DFT results

Crystal  Method  Migration barrier [eV]
Si hopping along O-Si⁴⁺-O at a Si(111)/SiO2 interface, model A (around 16: Si-O-Si 139° and 152°)  HSE06 (VASP, on relaxed structures, hybrid on mesh: True)  2.54
B hop (q = +1) along Si³⁺-O-Si³⁺ bridge 21 in model E of the SiO$_2$/Si(110) interface (∠Si-O-Si = 139°)  HSE06 (CP2K, on relaxed structures, arrangements: 3, test path: True)  1.23